DFT results

rubidium iron indium chloride (RbFeInCl6) (C2, no. 5) by r²SCAN+U+rVV10 => hole effective mass along the a axis 4.5 m₀